wurtzite AlN in P63mc, As on Al's site, charge -2, As relaxed off the site, no free-carrier scattering, 1e20 defects/cm³; r2SCAN + T-matrix and Boltzmann transport (remark: this method missed its lab check on dopants that give free carriers; the defect's scattering is probably a little low); avg. phonon-defect scattering rate (ΔIFC only, f = 2 THz): 2.7 ns⁻¹; avg. phonon-defect scattering rate (ΔIFC only, f = 3 THz): 31 ns⁻¹; avg. phonon-defect scattering rate (ΔIFC only, f = 4 THz): 200 ns⁻¹; avg. phonon-defect scattering rate (ΔIFC only, f = 6 THz): 160 ns⁻¹; avg. phonon-defect scattering rate (ΔIFC only, f = 8 THz): 190 ns⁻¹; avg. phonon-defect scattering rate (ΔIFC only, f = 12 THz): 160 ns⁻¹
interstitial F in amorphous In-Ga-Zn oxide (In:Ga:Zn = 3:2:1), at a site where it rests at charge -1 as a fluoride ion, with F bonded to Ga at 2.04 Å, Zn at 2.22 Å, In at 2.26 Å, Fermi level at the conduction band minimum, against ½F2; DD-PBE0 (remark: a learned potential made the glass; not checked against measurements; one site in one model); formation energy in charge state -1: -3.50 eV